DFT results

At the r²SCAN with HSE06's shift level, amorphous As15Se66Te19 (remark: a learned potential made the glass) shows a refractive index at a wavelength of 1550 nm of 3.168.